First-principles data

surface reaction CH2NH2(a) → CHNH2(a) + H(a) on the Si termination of HfSi(210) (unit cell axes b < c < a) / rev-vdW-DF2 / C-H distance in the transition state (breaking bond): 1.68 Å / magnitude of the transition state's imaginary frequency (rigid slab): 1048 cm-1 / net Bader charge on the adsorbate in the transition state: -1.00 e / zero-point correction to the forward barrier: -0.17 eV
C-substituted HfO2 with the tetragonal P42/nmc structure and an C cation fraction of 3.12%, stress-free, one quasi-random Hf31CO64 cell / r2SCAN+rVV10 (remark: not checked against measurements; the tetragonal cell is distorted, and is tetragonal only on average) / Hill bulk modulus: 196 GPa / Hill shear modulus: 67 GPa